DFT results

aqueous scission of the Si-C bond in SiF3-CH2SiH3, modelling SiC or SiCO, by a pair of HF molecules, associative mechanism, 3 additional explicit waters, preformed etchant complex at 1 mol/L by LC-ωPBE-D3(BJ)/SMD//B3LYP-D4 (remark: this method missed its lab check) => Gibbs energy barrier at 25 °C (largest rise from the reactants or any minimum reached first) 142.7 kJ/mol, log10 of the Eyring rate per bond in s⁻¹ (25 °C, 1 mol/L of preassociated etchant) -12.2
the aqueous cleavage of the Si-O bond of Si(OH)3-OSi(OSiH3)3 (a cluster model of SiO2) by OH⁻, 3 further explicit waters, etchant at 1 mol/L, associative path by ωB97M-V/C-PCM//B3LYP-D4 (remark: this method missed its lab check) => Gibbs energy barrier at 25 °C (largest rise from the reactants or any minimum reached first) 40.1 kJ/mol, log10 of the Eyring rate per bond in s⁻¹ (25 °C, 1 mol/L of etchant) 5.8